DFT results

Ag-Zn-In compound Ag3ZnIn8, film, in (111) orientation,, about 11 Å thick by r²SCAN -> work function 4.10 eV